First-principles data

formula, case, theory, "on-site force constant (stiffest axis, with all other atoms held) [eV/Å²]", "on-site force constant (middle axis, with all other atoms held) [eV/Å²]", "on-site force constant (softest axis, with all other atoms held) [eV/Å²]"
monoclinic HfO2, "complex of Hf-site Ba and O-site N, charge +3, at a 3-fold site of O, C1 symmetry, atom: the defect's N, with 2 O, 2 Hf and 1 Ba as neighbours", DFT-r2SCAN, 62.6, 45.0, 9.84